Calculated properties

[PET-OMat-S (machine-learned potential)] Ta4NbMo3C6 [Pm]: ΔEf = -0.41 eV per atom